Formula & Space group & System & Functional & Remark & Result \\
\hline
monoclinic HfO2 & P21/c & Sn on Hf's site next to Ti on Hf's site, charge -1, spin 1/2, about C1 symmetry, nucleus: O with 1 Hf at 2.01 Å, 1 Sn at 2.02 Å and 1 Ti at 2.06 Å, 2.06 Å from the atom with the most spin & DD-PBE0 on HSE06 geometries & - & ¹⁷O Fermi contact term 2.66 MHz; ¹⁷O dipolar hyperfine coupling T (A∥ = a_iso + 2T) -0.61 MHz; eQV_zz/h at the ¹⁷O nucleus -3.02 MHz; spin-up minus spin-down electron count in the atom's Voronoi cell 0.002 electrons \\
monoclinic ZrO2 & P21/c & La on Zr's site next to Y on Zr's site, charge -1, spin 1/2, about C1 symmetry, nucleus: O with 3 Zr at 2.14 to 2.25 Å and 1 La at 2.42 Å, 4.44 Å from the atom with the most spin & hybrid DFT (HSE06) & this charge is never the stable one & ¹⁷O Fermi contact term -3.22 MHz; ¹⁷O dipolar hyperfine coupling T (A∥ = a_iso + 2T) -2.01 MHz; eQV_zz/h at the ¹⁷O nucleus 0.91 MHz; electric field gradient asymmetry parameter 0.42; spin-up minus spin-down electron count in the atom's Voronoi cell 0.011 electrons; Np↑ − Np↓ in the atom's PAW sphere 0.010 electrons \\
hexagonal lanthanum oxide & - & defect pair of a hafnium dopant on a lanthanum site and a vacant lanthanum site, charge -3, spin 1/2, about C1 symmetry, nucleus: O with 4 La at 2.32 to 2.45 Å, 4.65 Å from the atom with the most spin & PBEsol on HSE06 geometries & not fully relaxed; probably depends on the cell's size & ¹⁷O Fermi contact term -0.08 MHz; ¹⁷O dipolar hyperfine coupling T (A∥ = a_iso + 2T) -3.10 MHz; eQV_zz/h at the ¹⁷O nucleus 0.87 MHz; spin-up minus spin-down electron count in the atom's Voronoi cell 0.065 electrons \\
rock-salt magnesium oxide & - & defect pair of a fluorine dopant on an oxygen site and a titanium dopant on a magnesium site, charge 0, spin 3/2, about Cs symmetry, nucleus: O with 6 Mg at 2.10 to 2.13 Å, 3.58 Å from the atom with the most spin, mean of 2 alike & r2SCAN on HSE06 geometries & in a test radical the isotropic part was over 25% off the all-electron value & ¹⁷O Fermi contact term -5.30 MHz; ¹⁷O dipolar hyperfine coupling T (A∥ = a_iso + 2T) -0.52 MHz \\
corundum (alumina) & - & defect pair of an yttrium dopant on an aluminum site and a vacant oxygen site, charge -1, spin 1/2, about C1 symmetry, nucleus: O with 4 Al at 1.83 to 1.98 Å, 3.15 Å from the atom with the most spin & DD-PBE0 on HSE06 geometries & - & ¹⁷O Fermi contact term -41.4 MHz; ¹⁷O dipolar hyperfine coupling T (A∥ = a_iso + 2T) -3.88 MHz; eQV_zz/h at the ¹⁷O nucleus 2.10 MHz; spin-up minus spin-down electron count in the atom's Voronoi cell 0.035 electrons \\
rutile titanium dioxide & P4₂/mnm & nickel dopant on a titanium site, charge +2, spin 1, about Cs symmetry, nucleus: O with 1 Ni at 1.85 Å and 2 Ti at 1.95 to 1.98 Å, 2.79 Å from the atom with the most spin, mean of 2 alike & r2SCAN on HSE06 geometries & a lower, rearranged state exists; the ground state is unsure; in a test radical the isotropic part was over 25% off the all-electron value & ¹⁷O Fermi contact term 1.93 MHz; ¹⁷O dipolar hyperfine coupling T (A∥ = a_iso + 2T) 2.22 MHz \\
cubic yttrium oxide & - & defect pair of a hafnium dopant on an yttrium site and a vacant oxygen site, charge 0, spin 1/2, on the Y site with 6 O at a mean 2.28 Å, about C1 symmetry, nucleus: O with 4 Y at 2.23 to 2.31 Å, 2.31 Å from the atom with the most spin & hybrid DFT (HSE06) & - & ¹⁷O Fermi contact term -12.1 MHz; ¹⁷O dipolar hyperfine coupling T (A∥ = a_iso + 2T) -3.13 MHz; eQV_zz/h at the ¹⁷O nucleus -1.09 MHz; electric field gradient asymmetry parameter 0.22; spin-up minus spin-down electron count in the atom's Voronoi cell 0.062 electrons; PAW-sphere s spin population of the atom 0.001 electrons \\
zirconium silicate (ZrSiO₄) & I4₁/amd & defect pair of a fluorine dopant on an oxygen site and an yttrium dopant on a zirconium site, charge +1, spin 1/2, about C1 symmetry, nucleus: O with 1 Si at 1.66 Å and 2 Zr at 2.23 to 2.28 Å, 2.44 Å from the atom with the most spin & DD-PBE0 on HSE06 geometries & - & ¹⁷O Fermi contact term -41.5 MHz; ¹⁷O dipolar hyperfine coupling T (A∥ = a_iso + 2T) -50.8 MHz; spin-up minus spin-down electron count in the atom's Voronoi cell 0.308 electrons \\
beta-gallium oxide & - & defect pair of an iron dopant on a gallium site and a zinc dopant on a gallium site, charge +1, spin 3/2, on the Ga site with 4 O at a mean 1.84 Å and the Ga site with 6 O at a mean 2.00 Å, about C1 symmetry, nucleus: O with 1 Fe at 1.90 Å and 3 Ga at 1.92 to 2.17 Å, 1.9 Å from the atom with the most spin & DD-PBE0 on HSE06 geometries & the ground state is unsure & ¹⁷O Fermi contact term -2.17 MHz; ¹⁷O dipolar hyperfine coupling T (A∥ = a_iso + 2T) 5.24 MHz; eQV_zz/h at the ¹⁷O nucleus -5.54 MHz; spin-up minus spin-down electron count in the atom's Voronoi cell -0.078 electrons \\
HZO (HfZrO₄) & Pc & defect pair of a scandium dopant on a hafnium site and a vacant oxygen site, polar orthorhombic phase, Hf and Zr in alternate (001) planes, charge 0, spin 1/2, on the O site with 2 Hf and 1 Zr at a mean 2.11 Å, about C1 symmetry, nucleus: O with 2 Hf at 2.09 to 2.34 Å and 2 Zr at 2.18 to 2.22 Å, 2.22 Å from the atom with the most spin & PBEsol on HSE06 geometries & - & ¹⁷O Fermi contact term -9.42 MHz; ¹⁷O dipolar hyperfine coupling T (A∥ = a_iso + 2T) -3.56 MHz; spin-up minus spin-down electron count in the atom's Voronoi cell 0.061 electrons \\
hafnium silicate (HfSiO₄) & I4₁/amd & defect pair of a boron dopant on a silicon site and a silicon antisite on the hafnium site, charge -2, spin 1/2, about Cs symmetry, nucleus: O with 2 Si at 1.63 to 1.80 Å and 1 Hf at 2.38 Å, 1.8 Å from the atom with the most spin & DD-PBE0 on HSE06 geometries & - & ¹⁷O Fermi contact term -109 MHz; ¹⁷O dipolar hyperfine coupling T (A∥ = a_iso + 2T) -7.11 MHz; eQV_zz/h at the ¹⁷O nucleus -4.39 MHz; spin-up minus spin-down electron count in the atom's Voronoi cell 0.053 electrons \\
wurtzite zinc oxide & P6₃mc & defect pair of a lithium dopant on a zinc site and a lithium dopant on a zinc site, charge -1, spin 1/2, about C1 symmetry, nucleus: O with 2 Zn at 1.98 to 1.99 Å and 1 Li at 2.04 Å, with the most spin & DD-PBE0 on HSE06 geometries & - & ¹⁷O Fermi contact term -44.8 MHz; ¹⁷O dipolar hyperfine coupling T (A∥ = a_iso + 2T) -126 MHz; eQV_zz/h at the ¹⁷O nucleus -14.5 MHz; spin-up minus spin-down electron count in the atom's Voronoi cell 0.857 electrons \\